Computed values

Task: estimate the DFT (PBEsol) result for Ba2TiNbSe6 (space group P-3m1, trigonal).
Answer: formation energy -1.43 eV/atom

Q: What does PET-OMat-S (machine-learned potential) give for pyrite-type CdSe2?
A: The volume is 25.8 Å³/atom.

Q: What does DFT (r2SCAN) give for PdIr (space group R-3m) (+2.4% biaxial strain in the (0001) plane, other dimensions held)?
A: The density of states within about 0.2 eV of the Fermi level is 1.217 states/eV per atom, the mean Fermi velocity is 4.007 10⁵ m/s, the energy relative to the unstrained cell is 31.15 meV/atom and the mean in-plane stress, positive in tension is 13.34 GPa.

Q: What does DFT (PBE) give for Ba2La3Ni3Si4 (space group P-62m, hexagonal)?
A: The largest spin moment on one atom is 0.000 μB.

Q: What does DFT (PBEsol) give for ordered Sn0.125Si0.875C (space group Cm, monoclinic) ([001]–[010] shear strain: +3%)?
A: The electron effective mass is 0.35 m_e.

Task: estimate the PET-MAD-S 1.6 (machine-learned potential) result for GaAl6As7 (space group R3m, rhombohedral).
Answer: shear modulus (Hill average) 39.96 GPa and Young's modulus (Hill average) 100.2 GPa

Q: What does PET-MAD-S 1.6+D3(BJ) (machine-learned potential) give for W2Mo2S5Se3 (space group P3m1, trigonal) (+2.4% (0001) biaxial strain)?
A: The volume is 19.6 Å³/atom.

Q: What does DFT (PBE) give for Bi2InN3 (space group P-3m1, trigonal)?
A: The theoretical band gap is 0.00 eV.